Simulation summary

Q: What does r2SCAN+rVV10 give for polar orthorhombic (Pca21) HfO2 with Ce on 6.25% of the cation sites ((001) film at +3% biaxial strain, one quasi-random Hf30Ce2O64 cell)?
A: The average bond length lav of Ce is 2.287 angstrom.